{"formula": "CuAu-I ordered InGaAs2", "sg": "P-4m2", "xc": "DFT (PBEsol)", "V/N [Å³/atom]": 25}